- Ca3Al2O6 (space group I4/mmm): rigid-ion Morse (force field) shear modulus (Hill average) 45.87 GPa, Young's modulus (Hill average) 124.9 GPa, elastic constant C11 197.1 GPa, elastic constant C12 190.0 GPa, elastic constant C13 80.43 GPa, elastic constant C33 264.6 GPa [measured: Ca3Al2O6 (Pa-3): Young's modulus 145 GPa]
- B20 nickel monosilicide (space group P2₁3), Ge atom occupying a Si lattice site (Ge_Si), 1 of 16 replaced: r2SCAN-L (remark: doubtful: it includes the strain energy of another functional's geometry) substitution energy 0.57 eV
- tetragonal K₂NaLiTe₂ (space group P-4m2), neutral Na self-interstitial (Naᵢ), 24-atom simulation cell: r2SCAN largest shift of a host atom 0.381 Å
- PtPd3Bi8 (space group R-3): HISS calculated band gap 0.00 eV
- CaC2-type yttrium dicarbide, Nb atom occupying an Y lattice site (Nb_Y), 1 of 8 replaced: BEEF-vdW substitution energy 2.62 eV
- cubic La₄AsN₃ (space group Pm-3m): r2SCAN formation energy -1.31 eV/atom
- hexagonal Co₄PdNi (space group P-6m2): WC magnetic moment 1.28 μB/atom
- TaVPt14 (space group P4/mmm): PBEsol density of states within about 0.4 eV of the Fermi level 0.982 states/eV per atom